Simulation summary

Q: What does r2SCAN + SOC give for TiS (space group P-6m2) (remark: The undoped crystal's own electrons and holes change the coefficient by 10 μV/K or more up to 10²⁰ per cm³ at 300 K, up to 10²¹ at 600 K and up to 10²¹ at 900 K, and the second set's often at heavier doping and lower temperature too. Those values hang on the overlap, and on giving electrons and holes the same relaxation time. r2SCAN can close a real gap. HSE06 gives these bands no gap)?
A: The intrinsic σ/τ along the a axis at 300 K is 33 ×10¹⁸ per Ω m s, the intrinsic σ/τ along the a axis at 600 K is 39 ×10¹⁸ per Ω m s, the intrinsic σ/τ along the a axis at 900 K is 47 ×10¹⁸ per Ω m s, the conductivity-to-relaxation-time ratio (undoped, c direction, 300 K) is 38 ×10¹⁸ per Ω m s, the conductivity-to-relaxation-time ratio (undoped, c direction, 600 K) is 39 ×10¹⁸ per Ω m s and the conductivity-to-relaxation-time ratio (undoped, c direction, 900 K) is 42 ×10¹⁸ per Ω m s.